With r2SCAN, we obtain for Fe2Se3 [R-3c] a shear modulus of 32 GPa and a Young's modulus of 83 GPa. Calculations on MgBeTe2 [I-42d] with r2SCAN+rVV10 yield a shear modulus of 23 GPa and a Young's modulus of 59 GPa.